DFT results

DFT-r2SCAN run on θ-Al2O3 [C2/m], Hf on Al's site next to interstitial H, charge -2, Cs symmetry, local vibrational mode: the 2nd highest of 3 finished: harmonic wavenumber = 1497 cm-1, harmonic wavenumber (100-site cell, one k-point) = 1490 cm-1, harmonic wavenumber (D in place of the defect's H) = 1082 cm-1
r²SCAN+rVV10 run on bare Mo(110), band of the skeletal bend at CH bonded to two C and two Mo (mixed with the bend of CH bonded to two C and two Mo; the higher in wavenumber of 2 such; one mode per cell) at the reacting site before the step C5H5* + H* → CpH (earlier: CpH dissociates at a bond to H), 1.1 nm² cell (remark: such values missed their lab check in r2SCAN+rVV10) finished: harmonic wavenumber = 725 cm-1, harmonic wavenumber with D in place of H = 699 cm-1
DFT-PBEsol run on 2×1-reconstructed (100) face of silicon with one hydrogen atom chemisorbed on every dimer atom, band of the bend of SiH bonded to three Si (4 modes per cell) at the reacting site after the step Si-H* + CoCp2 → Si-C5H5* + CoH(C5H5), 1.2 nm² surface cell (remark: the product may have lower forms) finished: harmonic wavenumber (intensity-weighted mean) = 588 cm-1
rev-vdW-DF2 run on amorphous SiO2 with 4.1 OH per nm², band of the umbrella of CH3 bonded to O (one mode per cell) at the reacting site after the step O-H* + SiMe3(OMe) → O-SiMe2(OMe)* + CH4, 1.5 nm² cell (remark: such values missed their lab check in r2SCAN+rVV10; one small patch, and a learned potential made the glass; the product may have lower forms) finished: harmonic wavenumber = 1430 cm-1